First-principles data

## glassy ZrSiO4, one Ne atom, at one cell's bottleneck, in a ring of 5 Zr and 5 O atoms, centred 1.6 Å from the nearest atom of the undisturbed glass, closest contact Ne to O 2.31 Å, at the transition state
r²SCAN+rVV10 results
remark: a learned potential made the glass; bonds of the glass change
net Bader charge of the neon atom: -0.04 e
largest shift in position of a host atom: 0.96 Å
glass strain energy: 0.35 eV
residual strain energy after gas removal: 0.03 eV